First-principles data

Formula  Space group  Functional  Remark  Result
Na2AcBiSe4  P2/m  r²SCAN+SOC  doubtful  CBM effective mass 0.37 m_0
Ta2Pt2In  I4/mmm  BEEF-vdW  -  volume per atom 18.4 Å³ per atom